Formula	Symmetry	System	Method	Remark	Result
gas-phase reaction TaF4(NH2) → TaF4 + NH2	-	-	PBE0-D3(BJ)	-	Ta-N distance to the leaving ligand in the reactant 1.941 Å; total Wiberg-Mayer bond order to the leaving ligand 1.13; relaxed force constant of the bond that breaks 429 N/m; Bader charge on the leaving ligand in the reactant -0.46 e; electronic dissociation energy to unrelaxed fragments 460 kJ/mol
pristine W(110)	-	Mo atom (in Cl2Mo; bonded to 2 Cl, and to 4 W of the surface) of reacted MoOCl4 (split into Cl2Mo (on W), O (on W) and 2 × Cl (on W)), θ = 0.88 nm⁻²	r2SCAN ΔSCF on r2SCAN+rVV10 geometries	not checked against measurements; other products may be lower; less sure for a transition metal in a compound	core-level Mo 3d5/2 binding-energy shift (relative to Mo bonded to O and 4 Cl in gaseous MoOCl4, after adding the adsorbate-free surface's work function) -7.66 eV; initial-state part of the Mo 3d5/2 shift (relative to Mo bonded to O and 4 Cl in gaseous MoOCl4, after adding the adsorbate-free surface's work function) -4.25 eV; final-state (screening) part of the Mo 3d5/2 shift (relative to Mo bonded to O and 4 Cl in gaseous MoOCl4, after adding the adsorbate-free surface's work function) -3.41 eV
low quartz (SiO2)	-	O self-interstitial, total magnetic moment 1 μB for q = +1 and 0 μB for q = 0, metastable configuration at q = +1	HSE	from an extrapolated curve; such values missed their lab check	relaxation energy (charge +1, from the geometry of charge 0) 1.61 eV; Huang Rhys factor (charge +1, from the geometry of charge 0) 39
gaseous PMe2(NHMe)	-	-	PBE0-D3(BJ)	-	P-C distance (centre to ligand) 1.836 Å; P-N distance (centre to ligand) 1.700 Å; intrinsic atomic orbital charge on the central P 0.71 e; Bader charge on the central P 1.77 e
aqueous cleavage of the Al-O bond of Al(OH)2(H2O)-OAl(OH)2(H2O) (a cluster model of Al2O3) by oxalic acid	-	plus 3 explicit H2O, etchant conc. 1 M, route beginning with attachment of the incoming group to the metal	r2SCAN-D4/SMD//B3LYP-D4	this method missed its lab check; the change with temperature is unreliable; the metal has fewer neighbors than in many solids, so may react far more easily than its film; the metal may hold too few waters; ωB97M-V's barriers on metals are below measured ones; forms with a further bridge, which can be much lower, were left out	log10 of the Eyring rate per bond in s⁻¹ (80 °C, 1 mol/L of etchant) 1.9
isolated Na⁰–P⁰ atom pair	-	lowest state found, E(AB) − E(A) − E(B)	scalar-relativistic LDA	not checked against measurements	interaction energy (1.4 Å apart) 9.157 eV; interaction energy (1.5 Å apart) 6.575 eV; interaction energy (1.6 Å apart) 4.714 eV; interaction energy (1.8 Å apart) 1.685 eV; interaction energy (2 Å apart) -0.086 eV; interaction energy (2.2 Å apart) -1.129 eV
an isolated pair of neutral O and Se atoms	-	lowest electronic state found, spin-unrestricted	scalar-relativistic r2SCAN	-	expectation value of S² (0.45 Å apart) 2.01; expectation value of S² (0.5 Å apart) 0.00; expectation value of S² (0.6 Å apart) 0.00; expectation value of S² (0.7 Å apart) 2.01; expectation value of S² (0.8 Å apart) 2.01; expectation value of S² (0.9 Å apart) 2.01
ZrO2 in the polar orthorhombic (Pca2₁) phase with anion-site N (3.12%) and compensating vacancies on 1.56% of the O sites	-	(111) epilayer, biaxial strain ε∥ = 0%, cell contents Zr32O61N2	GGA-PBEsol	not checked against measurements	mean static permittivity (at fixed strain) 26.3; static permittivity normal to the film (at fixed strain) 26.8; mean optical permittivity 5.61; static permittivity along the long axis a (at fixed strain) 22.8; static permittivity along b (at fixed strain) 28.0; static permittivity along the polar axis c (at fixed strain) 28.1
amorphous Ga2O3 with one O atom replaced by N	-	in place of an O atom that had three Ga nearest neighbors at 1.82, 1.84 and 1.89 Å	HSE	a learned potential made the glass; not checked against measurements, and a related check on crystals missed; the RPA puts such levels lower in energy; one site in one model	transition level below conduction band (+1/-1) 1.21 eV
a-Si3N4 slab terminated by NH2 (4.3 nm⁻²) and NH (4.3 nm⁻²)	-	reaction N-H* + Hf(MeCp)2Me(OMe) → N-Hf(MeCp)2Me* + MeOH (Hf(MeCp)2Me(OMe) = methoxo(methyl)bis(methylcyclopentadienyl)hafnium), simulation cell cross-section 1.16 nm²	r2SCAN+rVV10	its edge-sharing tetrahedra may be unusually reactive; one patch of a glass that a learned potential made; the slab has a lower form	length of the new Hf-N bond in the product 2.09 Å
vacant O site in amorphous In–Ga–Zn oxide (In:Ga:Zn = 2:1:3)	-	averaged across samples	DD-PBE0 + transition-state theory with r2SCAN prefactors	a learned potential made the glass; not checked against measurements	log10 of the defect's diffusivity in cm²/s (at 100 °C, Fermi level at the conduction band minimum, with trapping at charge 0) -20.6; log10 of the defect's diffusivity in cm²/s (at 200 °C, Fermi level at the conduction band minimum, with trapping at charge 0) -16.5; log10 of the defect's diffusivity in cm²/s (at 300 °C, Fermi level at the conduction band minimum, with trapping at charge 0) -13.8; log10 of the defect's diffusivity in cm²/s (at 400 °C, Fermi level at the conduction band minimum, with trapping at charge 0) -11.9
the reaction Rh(C2H4)2(Cp)* → Rh(cyclo[CCHCHCHCH])(C2H4)2* + H* on Rh(111) precovered with 5.7 NH per nm²	-	1.57 nm² cell	harmonic transition-state theory on rev-vdW-DF2	this method missed its lab check on clean surfaces' barriers; any barrier to entering the layer is left out; may be too fast, as any rise to the separated fragments isn't counted	log10 of the reaction probability per collision from the gas (300 °C, if the layer doesn't block it) -3.5
gaseous VH3	-	name: vanadium trihydride	ωB97M-V without VV10//ωB97X-D3(BJ)	not checked against measurements	mean static electronic polarizability 6.21 Å³
amorphous In-Ga-Zn-O (In:Ga:Zn = 5:1:6)	-	O atom (bonded to 2 In and 2 Zn; to 1 In and 2 Zn without the defect; 2.97 Å from the defect) at an O vacancy holding two H (charge +2; as one H on metal and a hydroxyl; the missing O was bonded to 2 In and 1 Ga; nearest metals Ga at 1.7 Å, In at 2.1 Å, Zn at 3.2 Å, In at 3.3 Å and Zn at 3.4 Å)	r²SCAN	such values missed their lab check; a learned potential made the glass	quadrupole coupling C_Q of ¹⁷O -3.70 MHz; field-gradient asymmetry η 0.52
Zr5GeSb3	No. 193	geometry optimized at the r²SCAN level	LAK	-	product ρλ of resistivity and mean free path (constant mean free path, along a) 32.2 ×10⁻¹⁶ Ω m²; product ρλ of resistivity and mean free path (constant mean free path, along c) 18.1 ×10⁻¹⁶ Ω m²; product ρλ of resistivity and mean free path (constant mean free path, from the conductivity's mean over directions) 25.5 ×10⁻¹⁶ Ω m²
Co(tmeda)Cl adsorbed on Co/Si-terminated CoSi(100) precovered with 15.4 Si per nm²	-	1.56 nm² cell, tmeda: tetramethylethylenediamine	RPBE//rev-vdW-DF2	the same calculation in rev-vdW-DF2 missed its lab check on clean surfaces; the surface itself rearranges; an adsorbed state may be short-lived; the layer is metastable; it binds differently on the clean surface	change in adsorption energy from the clean surface (positive if weaker) 0.01 eV
gas-phase dissociation Ge(SMe)4 → Ge(SMe)3 + SMe	-	-	r2SCAN-D4//ωB97X-D3(BJ)	not checked against measurements	bond dissociation energy at 0 K 2.91 eV
pristine Al(111)	-	surface Al atom (bonded to 9 Al, and to N of the adsorbate; 0.1 Å above the adsorbate-free surface's top heavy atom; one of 3 alike) beside adsorbed atomic N, θ = 0.91 nm⁻²	r2SCAN+rVV10	-	shortest bond length Al-Al 2.79 Å; longest bond length Al-Al 2.94 Å; bond length Al-N (to the adsorbate) 1.83 Å
amorphous In-Ga-Zn-O (In:Ga:Zn = 1:2:1)	-	Zn atom (bonded to 4 O; to 5 O without the defect; 2.47 Å from the defect) at an O vacancy (charge 0; the missing O was bonded to 1 In, 2 Ga and 1 Zn; nearest metals Ga at 1.6 Å, In at 1.7 Å, Ga at 2.1 Å, Zn at 2.5 Å and Zn at 3.6 Å)	r²SCAN	not checked against measurements; a learned potential made the glass; with the core hole its sign may differ	initial-state Zn 1s binding-energy shift (relative to its element's mean in the defect-free film) 0.21 eV; initial-state Zn 1s binding-energy shift (relative to the same atom without the defect) 0.35 eV
an N dangling bond (backed by three Ga) near the interface of SiO2 on GaN(1-100)	-	1.0 Å into the GaN from interface 1	TASK	one site in one model; shallow levels aren't counted	stable charge with the Fermi level at the VBM of GaN 0.00 e; stable charge with the Fermi level at the CBM of GaN -1 e
elementary step CHCCHCC* → CCCHCC* + H* at the Al/Ni-terminated (110) surface of NiAl	-	-	rev-vdW-DF2	this method missed its lab check	activation barrier from the adsorbed reactant 0.99 eV
Sn(NMe2)4 adsorbed on TiN(111), with a full layer of O in the places of the next N, and H on one O in three	-	coverage 1.08 per nm², reacted: split into SnC6H20N3 (with H2 from the surface, unbound) and C2H7N (with H from the surface, unbound), 1 Sn-N bond opened	r2SCAN+rVV10	not checked against measurements; an idealized termination; other products may be lower	reactive adsorption energy from the gas (negative if exothermic) -4.79 eV
non-crystalline InGaZnO4 formed by cooling at 270 kelvin per picosecond	-	In atom (with a share of the trapped electrons; neighbours O at 2.12, 2.13, 2.14 and 2.18 Å; nearest metal In at 3.08 Å; 1.67 Å from the defect) at an O vacancy (charge 0; the missing O was bonded to 2 In and 1 Ga; nearest metals In at 1.7 Å, In at 1.8 Å, Ga at 2.4 Å, Ga at 3.5 Å and In at 3.7 Å)	r²SCAN	a learned potential made the glass; includes a lasting rearrangement of the glass	gain of s electrons in the atom's sphere (relative to the same atom without the defect) 0.07
a regular Si-Si bond near the interface of Si4O5N2 on Si(001)	-	1.0 Å into the Si from interface 1, total charge 0, reaction: among the atoms of Si-Si + HCl, a step that breaks Si-Si and Cl-H and forms Si-H, Si-Cl and Si-H	HSE	one path at one site in one model; a more direct path may be much lower; not checked against measurements	energy of the transition state relative to the neutral site alone and HCl in the gas 1.24 eV
Au	No. 225	N_{i} diffusion, path: the lowest for long-range travel	GGA-PBEsol	-	migration barrier 0.68 eV
gaseous Hf(MeCp)(NMe2)⁺	-	doublet, rearranged, cation of: (dimethylamido)(methylcyclopentadienyl)hafnium	ωB97X-D3(BJ)	-	shortest Hf-C distance 2.421 Å; Hf-N distance 1.959 Å
NiSi(010) without adsorbates, in the Pnma convention that takes b as the shortest axis	-	reaction HfCl4 → HfCl3* + Cl* (with further changes of bonds), 1.13 nm² supercell, gas pressure 10 Pa	transition-state theory on r2SCAN+rVV10	this method missed its lab check on sticking probabilities; includes a rearrangement of the surface; the slab has a lower form	Arrhenius activation energy of the reaction from the adsorbed state (250 °C) 0.49 eV; log10 of the prefactor of the reaction from the adsorbed state in s⁻¹ (250 °C) 13.2; log10 of the rate constant of the reaction from the adsorbed state in s⁻¹ (250 °C) 8.5; log10 of the forward rate per site in s⁻¹, ignoring the reverse reaction (250 °C) 4.1
the aqueous oxidation of the Si-Si bond of SiH(SiH3)F-SiH3 (a cluster model of silicon) by peracetic acid	-	3 further explicit waters, etchant at 1 mol/L, multistep oxidation	r2SCAN-D4/SMD//B3LYP-D4	this method missed its lab check	Gibbs energy barrier at 25 °C (largest rise from the reactants or any minimum reached first) 32.6 kJ/mol; log10 of the Eyring rate per bond in s⁻¹ (25 °C, 1 mol/L of etchant) 7.1
the aqueous cleavage of the Sc-N bond of Sc(OH)2(H2O)-NHSc(OH)2(H2O) (a cluster model of ScN) by HCl	-	3 further explicit waters, etchant at 1 mol/L, its parts already together, a path on which the metal first binds the new group	LC-ωPBE-D3(BJ)/SMD//B3LYP-D4	this method missed its lab check; the change with temperature is unreliable; the metal has fewer neighbors than in many solids, so may react far more easily than its film; the metal may hold too few waters; ωB97M-V's barriers on metals are below measured ones; forms with a further bridge, which can be much lower, were left out	log10 of the Eyring rate per bond in s⁻¹ (80 °C, 1 mol/L of preassociated etchant) 3.5
InP (F-43m) with a substitutional sulfur concentration of 1.2×10²¹ cm⁻³ (6.25% of the phosphorus sublattice)	-	neutral dopants in a periodic supercell, lattice constants fixed at the undoped r2SCAN+rVV10 values, without SOC	TASK on r2SCAN geometries	not checked against measurements	shift of the valence band edge on doping (aligned at the host's cores) -0.127 eV; spectral weight kept by the valence band edge 96 %; share of the valence band edge on S 2.3 %; shift of the conduction band edge on doping (aligned at the host's cores) -0.224 eV; spectral weight kept by the conduction band edge 96 %; share of the conduction band edge on S 3.9 %
H_i in a-Ga-Zn-O (Ga:Zn = 1:1)	-	charge state -1, H bonded to two Zn atoms (1.64 and 1.69 Å), closest O 2.51 Å away from H	r²SCAN	a learned potential made the glass; this method's wavenumbers just missed their lab check	highest harmonic wavenumber of H 1698 cm-1; Bader charge of H -0.43 e
gas-phase reaction Ir(EtCp)(cod) + H2O → Ir(OH)(cod) + EtCpH	-	cod: 1,5-cyclooctadiene	transition-state theory on PBE0-D3(BJ)	not checked against measurements; the saddle lies below the separated products; the barrier from the reactants' complex may be much higher	log10 of the rate per molecule in s⁻¹ under 100 Pa of the co-reactant (200 °C) -13.6; log10 of the rate per molecule in s⁻¹ under 100 Pa of the co-reactant (300 °C) -9.5; log10 of the rate per molecule in s⁻¹ under 100 Pa of the co-reactant (400 °C) -7.1